Calculated properties

double perovskite MgLa2ZrO6(010) surface, slab thickness = 5.8 Å / HSE06 / calculated lowest direct bandgap 4.519 eV
orthorhombic Pd3Ag4 (Immm, #71) / vdW-DF3-opt1 / electronic DOS in a window of about ±0.2 eV centered on the Fermi energy 0.364 states/eV per atom
tetragonal Sr2Pt4Ga3Sn (P-4m2, #115) / r2SCAN / cell parameter a 4.477 Å / c 10.28 Å
monoclinic Si7Ge4Sn3 (Cm, #8), neutral Sn monovacancy (next to 3 Si and 1 Sn), 42-atom supercell, referenced to the pure elements / HSE06 (remark: doubtful: it includes the strain energy of another functional's geometry) / E_form 3.2 eV
hP12-WB2 (P6_3/mmc, #194) / r2SCAN+rVV10 / electronic DOS in a window of about ±0.4 eV centered on the Fermi energy 0.250 states/eV per atom
monoclinic FePd4Co2Pt2 (C2/m, #12) / EAM (force field) / B0 217 GPa
LaNiCuGa (R3m) / PET-OMat-S (machine-learned potential) / lowest ω_opt(Γ) (< 0 if imaginary) 80.64 cm-1
orthorhombic Ge3O4(010) surface (Pbam, #55), slab thickness = 16.7 Å / HSE06 / valence band maximum below the vacuum level 6.2 eV
rhombohedral Pt3AuSb8 (R-3, #148), Sn dopant on a Sb site (next to 1 Au, 2 Pt and 1 Sb), 1 out of 16 / HSE06 / electronic DOS in a window of about ±0.4 eV centered on the Fermi energy 0.198 states/eV per atom
Ni4Al (Imma), (001) surface, 17.8 Å film / optPBE-vdW / workfunction 4.5 eV
rhombohedral Pb3SnS3Se (R3m, #160) / r2SCAN / formation energy per atom -0.6 eV/atom
tetragonal NiSbO4 (I4_1md, #109) / HISS / net spin moment 0.2 μB/atom
MgRuO4, (001) thin film, ~10 Å thick, indexed on the ordered crystal's axes, outermost O replaced by Se / r2SCAN (remark: doubtful: the cells may be in different spin or electronic states, so their differences needn't come from the stated change) / electronic DOS in a window of about ±0.2 eV centered on the Fermi energy 0.264 states/eV per atom
Ag2HfCl6 (P-31m), sheet, 1 layer / HSE06+D3 / average nearest-neighbour interatomic distance 2.530 Å / geometric thickness (center to center of the outermost atoms) 2.872 Å / cell parameter a 6.756 Å
CdGa2HfO6 (P-3m1), (11-20) surface, 5.1 Å film / SevenNet-0 (machine-learned potential) / surface energy 0.8 J/m^2
hexagonal ordered CaMg0.5Zn1.5 (P6_3/mmc, #194), neutral Zn on the Ca site, 36-atom supercell, referenced to the pure elements / SOGGA11 (remark: doubtful: it includes the strain energy of another functional's geometry) / E_form 0.2 eV